Calculated properties

PBEsol, harmonic gives Y2RuGa6 in Fm-3m a lowest optical phonon at Γ (negative if imaginary) by PBEsol of 102 cm⁻¹, a highest phonon at Γ without the LO shift by PBEsol of 260 cm⁻¹, a lowest phonon among the waves that double the cell (negative if imaginary) by PBEsol of -28 cm⁻¹, a most imaginary phonon (negative, or 0 if there is none) by PBEsol of -28 cm⁻¹ and a top of the phonon spectrum by PBEsol of 274 cm⁻¹.